Simulation summary

r²SCAN+rVV10 run on α-cristobalite SiO2(101) with 4.9 single silanols per nm², band of the bend of CH bonded to two C and Hf (the 5th highest in wavenumber of 6 such; 2 modes per cell) at the reacting site before the step O-Hf(C5H5)(NMe2)(OH)* + H2O → O-Hf(C5H5)(OH)2* + HNMe2 (earlier: HfCp(NMe2)3 binds at O-H and loses NMe2 as HNMe2, then H2O replaces the grafted group's NMe2 with OH, releasing HNMe2), 1.6 nm² cell (remark: such values missed their lab check in r2SCAN+rVV10) finished: harmonic vibrational frequency of the band's lowest mode = 907 1/cm, harmonic vibrational frequency of the band's highest mode = 925 1/cm
RPBE ΔSCF on r²SCAN+rVV10 geometries run on clean Al(111) surface, surface Al atom (bonded to 9 Al, and to Si of the adsorbate; 0.1 Å above the adsorbate-free surface's top heavy atom) beside the adsorbed product of the step SiCl4 → SiCl3* + Cl*, coverage 0.91 per nm² (remark: its lab check passed, but had no case like this; the product may have lower forms) finished: Al 2p3/2 binding energy (referenced to the Fermi level, calibrated to one measured line) = 72.59 eV, Al 2p3/2 BE shift from the substrate signal = -0.05 eV
r²SCAN+rVV10 run on (110) surface of silicon with every outermost atom terminated by a single hydrogen atom, etch step (*Si)(*SiH)2Si• + COF2(g) → (*Si)(*SiH)2SiF + COF(g) (the dangling bond taking F from COF2), 1.25 nm² cell finished: ZPE correction to Ea (adsorbed state → TS) = -0.07 eV, zero-point vibrational energy (ZPVE) contribution to the transition state energy relative to isolated reactants = -0.06 eV, ZPE correction to E_ads (before reaction) = 0.01 eV, vibrational zero-point energy of the separated products relative to that of the separated reactants = -0.08 eV
HSE run on rutile (TiO2), vacancy–Mg complex (V(O)–Mg(Ti)), charge -1, spin 1/2, about C1 symmetry, nucleus: O with 2 Ti at 1.83 to 1.97 Å and 1 Mg at 1.97 Å, 1.97 Å from the atom with the most spin finished: isotropic ¹⁷O HFCC = 2.76 MHz, uniaxial hyperfine constant b of the oxygen-17 nucleus (A∥ = a + 2b) = -0.50 MHz, spin density integrated over the atom's Voronoi cell = -0.005 electrons, l = 1 component of the spin population in the atom's PAW sphere = -0.009 electrons
TASK run on Ga-site vacancy with H added, near the interface of Al2O3 on GaN(0001), 0.8 Å into the GaN from interface 1, the Ga face, (0001), of GaN against Al2O3 (remark: one site in one model; the same calculation in HSE06 missed its lab check) finished: Et − Ev (-1/-2), GaN = 1.21 eV
DD-PBE0 on HSE06 geometries run on 4H-SiC in P6_3mc, No. 186, interstitial H complexed with a vanadium-for-Si substitution, 4H polytype, charge -1, spin 1/2, on the hexagonal site of Si, about Cs symmetry, nucleus: V with 1 H at 1.66 Å and 4 C at 1.97 to 2.07 Å, part of the defect and with the most spin (remark: not checked against measurements; a mean over unlike nuclei or directions; the sign means little, as η is near 1) finished: eQV_zz/h (⁵¹V) = 10.1 MHz
HSE06 ΔSCF on r²SCAN geometries run on h-BN in P6_3/mmc, No. 194, vacancy–C complex (V(B)–C(B)), at the measured lattice, charge -2, atom: C with 3 N at 1.28 to 1.43 Å, part of the defect (remark: such values missed their lab check) finished: C 1s core-level shift with respect to C_N in the -1 charge state = 6.63 eV
transition-state theory with Eckart tunneling on PBE0-D3(BJ)//ωB97X-D3(BJ) run on gas-phase protonolysis V(N(CH3)2)4 + N2H4 → V(N(CH3)2)3(NH2NH) + HN(CH3)2 (remark: the same calculation in ωB97M-V missed its lab check on rates; part of the path wasn't followed, so the barrier may be higher) finished: log10 of the bimolecular rate constant in cm³/(molecule·s) at 100 °C (high-pressure limit) = -23.1, log10 of the bimolecular rate constant in cm³/(molecule·s) at 200 °C (high-pressure limit) = -21.3, log10 of the bimolecular rate constant in cm³/(molecule·s) at 300 °C (high-pressure limit) = -20.1, log10 of the bimolecular rate constant in cm³/(molecule·s) at 400 °C (high-pressure limit) = -19.2